Computed values

## hydroxylated rutile SnO₂(110) with terminal OH at 4.7 nm⁻² and bridging OH at 4.7 nm⁻², reaction OH* + CF3COOH → O2CCF3* + H2O (surface group's replacement), 1.29 nm² simulation cell
r2SCAN+rVV10 results
remark: sensitive to the slab's thickness
length of the new Sn-O bond in the product: 2.09 Å

## a-HfO₂ with an OH site density of 6.7 sites/nm², reaction SnCl4 → SnCl3* + Cl*, 1.19 nm² periodic slab model
r2SCAN+rVV10 results
remark: one patch of a glass that a learned potential made
length of the new Sn-O bond in the product: 2.01 Å
length of the new Cl-Hf bond in the product: 2.58 Å